[r²SCAN] Ni2Co (Cmcm): bulk modulus = 219 GPa